DFT results

Q: What does PBEsol on rescaled r2SCAN geometries give for the Ni_Cu-O_i pair in Cu in Fm$\bar{3}$m, no. 225 (108-site supercell, pair separation 4.03 Å, 1 common host neighbor, O coordinated by 6 Cu) (remark: not checked against measurements)?
A: The binding energy E$_{b}$ (positive values indicate an attractive interaction) is -0.008 eV.

Task: estimate the rev-vdW-DF2 on r2SCAN+rVV10 geometries result for a single Pb atom adsorbed on unsupported monolayer h-BN with an O-substituted B vacancy (3 rim sites occupied by O) (remark: the same calculation in r2SCAN+rVV10 missed its lab check).
Answer: E$_{sheet}$ + E$_{free}$ atom − E$_{sheet}$+atom at the most stable site 0.56 eV, energy at the penetration transition state, referenced to the free atom 5.01 eV, ΔE$_{min}$ (ref. adatom on pristine sheet) -0.07 eV and energy at the top of the pass-through path measured from the adatom state on the pristine monolayer 5.49 eV

Q: What does rev-vdW-DF2 give for single Cd atom on suspended single-layer 1H-TaS$_{2}$ with one V_S in the top face (remark: the same calculation in r2SCAN+rVV10 missed its lab check)?
A: The E$_{sheet}$ + E$_{free}$ atom − E$_{sheet}$+atom at the most stable site is 1.03 eV, the energy at the penetration transition state, referenced to the free atom is 3.07 eV, the energy change on moving one Cd atom from the bulk to its most stable site is -0.19 eV, the E$_{TS}$ for penetration vs. bulk Cd is 3.91 eV, the ΔE$_{min}$ (ref. adatom on pristine sheet) is -0.52 eV and the energy at the top of the pass-through path measured from the adatom state on the pristine monolayer is 3.59 eV.

Q: What does HSE06+rVV10 on r2SCAN+rVV10 geometries give for single Ru atom on freestanding 1H-WSe$_{2}$ monolayer with an Se divacancy formed by removing the top and bottom Se atoms of one column (remark: the same calculation in r2SCAN+rVV10 missed its lab check)?
A: The E$_{sheet}$ + E$_{free}$ atom − E$_{sheet}$+atom at the most stable site is 4.48 eV, the energy at the penetration transition state, referenced to the free atom is -2.45 eV, the ΔE$_{min}$ (ref. adatom on pristine sheet) is -2.53 eV and the energy at the top of the pass-through path measured from the adatom state on the pristine monolayer is -0.50 eV.

Q: What does RPBE on r2SCAN+rVV10 geometries give for one Cs atom on a perfect hexagonal SiO$_{2}$ bilayer sheet without a substrate (remark: the same calculation in r2SCAN+rVV10 missed its lab check)?
A: The E$_{sheet}$ + E$_{free}$ atom − E$_{sheet}$+atom at the most stable site is 0.15 eV and the energy at the penetration transition state, referenced to the free atom is 3.43 eV.

Q: What does rev-vdW-DF2 on r2SCAN+rVV10 geometries give for one Al atom on free-standing graphene with a divacancy whose 4 rim atoms are replaced by O (remark: the same calculation in r2SCAN+rVV10 missed its lab check)?
A: The E$_{sheet}$ + E$_{free}$ atom − E$_{sheet}$+atom at the most stable site is 1.62 eV, the energy at the penetration transition state, referenced to the free atom is -0.32 eV, the ΔE$_{min}$ (ref. adatom on pristine sheet) is -0.47 eV and the energy at the top of the pass-through path measured from the adatom state on the pristine monolayer is 0.82 eV.

Task: estimate the rev-vdW-DF2 on r2SCAN+rVV10 geometries result for single Ca adatom on a free-standing pristine 1H-WSe$_{2}$ monolayer (remark: the same calculation in r2SCAN+rVV10 missed its lab check).
Answer: E$_{sheet}$ + E$_{free}$ atom − E$_{sheet}$+atom at the most stable site 0.65 eV and energy at the penetration transition state, referenced to the free atom 3.70 eV

Q: What does HSE06+rVV10 on r2SCAN+rVV10 geometries give for isolated Rh atom on substrate-free 1T-ZrS$_{2}$ single layer with a cross-layer S vacancy pair on nearest-neighbour top and bottom sites (remark: the same calculation in r2SCAN+rVV10 missed its lab check; the empty opening is metastable)?
A: The E$_{sheet}$ + E$_{free}$ atom − E$_{sheet}$+atom at the most stable site is 5.70 eV, the energy at the penetration transition state, referenced to the free atom is -4.47 eV, the ΔE$_{min}$ (ref. adatom on pristine sheet) is -1.48 eV and the energy at the top of the pass-through path measured from the adatom state on the pristine monolayer is -0.26 eV.

Task: estimate the RPBE on rescaled r2SCAN geometries result for the C_i-H_i defect pair in CuAl$_{2}$ in I4/mcm, no. 140 (modelled in a 96-site supercell of the θ phase) (remark: not checked against measurements).
Answer: binding energy of the lowest-energy configuration found (positive = attractive) 0.076 eV

Task: estimate the rev-vdW-DF2 on r2SCAN+rVV10 geometries result for one Co adatom on free-standing monolayer 1T-PtSe$_{2}$ with one Pt vacancy (remark: the same calculation in r2SCAN+rVV10 missed its lab check; a much deeper state that heals the lattice may be missing; a lower state that displaces an atom of the sheet isn't counted).
Answer: E$_{sheet}$ + E$_{free}$ atom − E$_{sheet}$+atom at the most stable site 5.03 eV and ΔE$_{min}$ (ref. adatom on pristine sheet) -2.72 eV

Task: estimate the HSE06+rVV10 on r2SCAN+rVV10 geometries result for a single Sn atom on free-standing graphene with a three-atom vacancy (remark: the same calculation in r2SCAN+rVV10 missed its lab check).
Answer: E$_{sheet}$ + E$_{free}$ atom − E$_{sheet}$+atom at the most stable site 4.75 eV, energy at the penetration transition state, referenced to the free atom -4.14 eV, ΔE$_{min}$ (ref. adatom on pristine sheet) -4.30 eV and energy at the top of the pass-through path measured from the adatom state on the pristine monolayer -3.69 eV

Q: What does HSE06+rVV10 on r2SCAN+rVV10 geometries give for single Sb atom on suspended single-layer 1T-PtS$_{2}$ with one V_S in the top face (remark: the same calculation in r2SCAN+rVV10 missed its lab check; may not be converged)?
A: The E$_{sheet}$ + E$_{free}$ atom − E$_{sheet}$+atom at the most stable site is 3.79 eV, the energy at the penetration transition state, referenced to the free atom is -0.55 eV, the ΔE$_{min}$ (ref. adatom on pristine sheet) is -2.70 eV and the energy at the top of the pass-through path measured from the adatom state on the pristine monolayer is 0.54 eV.

Q: What does HSE06+rVV10 on r2SCAN+rVV10 geometries give for Rh single atom on pristine 1T-phase HfS$_{2}$ monolayer, free-standing (remark: the same calculation in r2SCAN+rVV10 missed its lab check)?
A: The E$_{sheet}$ + E$_{free}$ atom − E$_{sheet}$+atom at the most stable site is 3.94 eV and the energy at the penetration transition state, referenced to the free atom is -1.47 eV.

Q: What does HSE06+rVV10 on r2SCAN+rVV10 geometries give for one yttrium atom on free-standing graphene with a six-atom hole (one ring) whose 6 rim atoms are replaced by nitrogen (remark: the same calculation in r2SCAN+rVV10 missed its lab check)?
A: The E$_{sheet}$ + E$_{free}$ atom − E$_{sheet}$+atom at the most stable site is 8.47 eV and the ΔE$_{min}$ (ref. adatom on pristine sheet) is -6.78 eV.

Q: What does HSE06+rVV10 on r2SCAN+rVV10 geometries give for single Sb atom on freestanding 1H-MoSe$_{2}$ monolayer with an Se divacancy formed by removing the top and bottom Se atoms of one column (remark: the same calculation in r2SCAN+rVV10 missed its lab check)?
A: The E$_{sheet}$ + E$_{free}$ atom − E$_{sheet}$+atom at the most stable site is 3.45 eV, the energy at the penetration transition state, referenced to the free atom is -1.61 eV, the ΔE$_{min}$ (ref. adatom on pristine sheet) is -3.11 eV and the energy at the top of the pass-through path measured from the adatom state on the pristine monolayer is -1.27 eV.

Task: estimate the rev-vdW-DF2 on r2SCAN+rVV10 geometries result for one Mo atom on free-standing monolayer InSe with one Se vacancy in the upper face (remark: the same calculation in r2SCAN+rVV10 missed its lab check).
Answer: E$_{sheet}$ + E$_{free}$ atom − E$_{sheet}$+atom at the most stable site 4.84 eV and ΔE$_{min}$ (ref. adatom on pristine sheet) -3.57 eV

Task: estimate the RPBE-D3(0) on r2SCAN+rVV10 geometries result for one S atom on free-standing pristine monolayer 1H-WS2 (remark: barely checked against measurements).
Answer: E$_{bind}$ at the global-minimum site (free-atom reference, bound states positive) 1.86 eV

Task: estimate the r2SCAN+rVV10 result for one Pd atom on free-standing pristine graphene, at 6% biaxial tension (remark: this method missed its lab check).
Answer: E$_{sheet}$ + E$_{free}$ atom − E$_{sheet}$+atom at the most stable site 1.94 eV, energy at the penetration transition state, referenced to the free atom 3.59 eV, energy change on moving one Pd atom from the bulk to its most stable site 2.50 eV and E$_{TS}$ for penetration vs. bulk Pd 8.02 eV

Task: estimate the PBEsol on rescaled r2SCAN geometries result for the Si-F pair (Si on Al's site and F off-centre on a vacant Al site) in Al in Fm-3m (108-site supercell, 3.23 Å apart, on lattice sites 2.82 Å apart, sharing 1 host neighbour, F beside 3 Al) (remark: the same calculation in r2SCAN missed its lab check on indium's pairs in Cu and Ag; takes r2SCAN's k-mesh correction, which is too large for this functional; may include binding to the vacancy beside F).
Answer: binding energy E$_{b}$ (positive values indicate an attractive interaction) 0.070 eV

Q: What does HSE06+rVV10 on r2SCAN+rVV10 geometries give for a single Cu atom adsorbed on unsupported monolayer h-BN with an O-substituted B vacancy (3 rim sites occupied by O) (remark: the same calculation in r2SCAN+rVV10 missed its lab check)?
A: The E$_{sheet}$ + E$_{free}$ atom − E$_{sheet}$+atom at the most stable site is 0.28 eV, the energy at the penetration transition state, referenced to the free atom is 2.27 eV, the ΔE$_{min}$ (ref. adatom on pristine sheet) is -0.02 eV and the energy at the top of the pass-through path measured from the adatom state on the pristine monolayer is 2.52 eV.

Q: What does rev-vdW-DF2 give for one W atom on free-standing monolayer 1H-TaS2 with two S vacancies, one in each face and as close as they can be (remark: the same calculation in r2SCAN+rVV10 missed its lab check)?
A: The E$_{sheet}$ + E$_{free}$ atom − E$_{sheet}$+atom at the most stable site is 7.04 eV, the energy at the penetration transition state, referenced to the free atom is -4.74 eV, the energy change on moving one W atom from the bulk to its most stable site is 1.69 eV, the E$_{TS}$ for penetration vs. bulk W is 4.00 eV, the ΔE$_{min}$ (ref. adatom on pristine sheet) is -0.78 eV and the energy at the top of the pass-through path measured from the adatom state on the pristine monolayer is 1.53 eV.

Task: estimate the RPBE on r2SCAN+rVV10 geometries result for Au single atom on pristine 1T-phase TiS$_{2}$ monolayer, free-standing (remark: the same calculation in r2SCAN+rVV10 missed its lab check).
Answer: E$_{sheet}$ + E$_{free}$ atom − E$_{sheet}$+atom at the most stable site 0.87 eV and energy at the penetration transition state, referenced to the free atom 1.25 eV

Task: estimate the RPBE on r2SCAN+rVV10 geometries result for single Cr atom on free-standing monolayer 1H-MoS$_{2}$ with a V_MoS3 vacancy complex (one Mo and three neighbouring S, cut from the upper face) (remark: the same calculation in r2SCAN+rVV10 missed its lab check).
Answer: E$_{sheet}$ + E$_{free}$ atom − E$_{sheet}$+atom at the most stable site 4.22 eV, energy at the penetration transition state, referenced to the free atom -4.12 eV, ΔE$_{min}$ (ref. adatom on pristine sheet) -3.38 eV and energy at the top of the pass-through path measured from the adatom state on the pristine monolayer -3.29 eV

Q: What does HSE06+rVV10 on r2SCAN+rVV10 geometries give for one W atom on free-standing pristine monolayer h-BN, at 4% biaxial tension (remark: the same calculation in r2SCAN+rVV10 missed its lab check)?
A: The E$_{sheet}$ + E$_{free}$ atom − E$_{sheet}$+atom at the most stable site is 0.40 eV and the energy at the penetration transition state, referenced to the free atom is 2.91 eV.